crystal  method  remark  result
the reaction cyclo[CCCH2CH2CCHCH2CH]* + O* → cyclo[CCCH2CH2CCCH2CH]* + OH* on Ru(0001)  harmonic transition-state theory on optB88-vdW//rev-vdW-DF2  the same calculation in rev-vdW-DF2 missed its lab check on barriers  lg(k<sub>f</sub>/s⁻¹) at 200 °C, site-normalised, unit coverages -0.4; lg(k<sub>f</sub>/s⁻¹) at 300 °C, site-normalised, unit coverages 2.1; lg(k<sub>f</sub>/s⁻¹) at 400 °C, site-normalised, unit coverages 3.8; log10 k<sub>b</sub> (s⁻¹ per site, unit coverages) at 300 °C 4.8
CHNH(ads) → CH(ads) + NH(ads) on Mo(111)  harmonic transition-state theory on optB88-vdW//rev-vdW-DF2  the same calculation in rev-vdW-DF2 missed its lab check on barriers  log10(k<sub>f</sub>/s⁻¹) at 200 °C 9.2; log10(k<sub>f</sub>/s⁻¹) at 300 °C 9.8; log10(k<sub>f</sub>/s⁻¹) at 400 °C 10.3; log10 k<sub>b</sub> (s⁻¹ per site, unit coverages) at 300 °C 1.7